DFT results

The nearest metal to an H on metal at interstitial H (charge -1) in amorphous indium-zinc oxide (1:1 In:Zn) was studied in LAK on r2SCAN geometries (remark: such values missed their lab check; a learned potential made the glass; some sites may ionize in a larger cell; some sites include a lasting rearrangement of the glass; most sites probably have a lower form), where its ⁶⁷Zn nuclear quadrupole coupling constant C_Q (mean absolute value, 18 sites with Zn in that position) equals 17.1 MHz, its lower end of the range of ⁶⁷Zn C_Q magnitudes across 18 sites occupied by zinc equals 8.8 MHz, its ⁶⁷Zn NMR quadrupolar coupling magnitude abs(C_Q), highest of 18 Zn sites equals 35.4 MHz, its 1σ width of the distribution of zinc-67 quadrupolar coupling (C_Q) magnitudes over 18 Zn sites equals 6.3 MHz, its ⁶⁷Zn NQCC magnitude abs(C_Q), averaged over the 14 sites where it is bonded to 3 O and 1 H equals 17.6 MHz and its ⁶⁷Zn NQCC magnitude abs(C_Q), averaged over the 4 sites where it is bonded to 4 O and 1 H equals 15.4 MHz.
The nearest metal to an H on metal at an O vacancy holding one H (charge +1) in amorphous phase of In-Ga-Zn-O with 1:1:4 cation stoichiometry was studied in r²SCAN (remark: such values missed their lab check; a learned potential made the glass; some sites include a lasting rearrangement of the glass), where its ⁶⁷Zn nuclear quadrupole coupling constant C_Q (mean absolute value, 9 sites with Zn in that position) equals 19.9 MHz, its lower end of the range of ⁶⁷Zn C_Q magnitudes across 9 sites occupied by zinc equals 5.8 MHz, its ⁶⁷Zn NMR quadrupolar coupling magnitude abs(C_Q), highest of 9 Zn sites equals 35.2 MHz, its 1σ width of the distribution of zinc-67 quadrupolar coupling (C_Q) magnitudes over 9 Zn sites equals 8.9 MHz, its gallium-71 quadrupolar coupling magnitude C_Q averaged across 8 sites where the atom is gallium equals 15.6 MHz and its minimum absolute ⁷¹Ga quadrupolar coupling constant C_Q among 8 sites where that atom is Ga equals 5.4 MHz.
The metal atom (of those within 4 Å) whose 1s level changes most at interstitial H (charge +1) in amorphous InGaZnO4 of low density (4.75 g/cm³) was studied in r²SCAN (remark: such values missed their lab check; a learned potential made the glass; some sites aren't minima in HSE06; some sites include a lasting rearrangement of the glass), where its ⁶⁷Zn nuclear quadrupole coupling constant C_Q (mean absolute value, 12 sites with Zn in that position) equals 36.2 MHz, its lower end of the range of ⁶⁷Zn C_Q magnitudes across 12 sites occupied by zinc equals 9.4 MHz, its ⁶⁷Zn NMR quadrupolar coupling magnitude abs(C_Q), highest of 12 Zn sites equals 55.7 MHz, its 1σ width of the distribution of zinc-67 quadrupolar coupling (C_Q) magnitudes over 12 Zn sites equals 16.7 MHz and its magnitude of the ⁶⁷Zn quadrupole coupling constant C_Q (e²qQ/h), mean of 5 sites bonded to 3 O equals 50.1 MHz.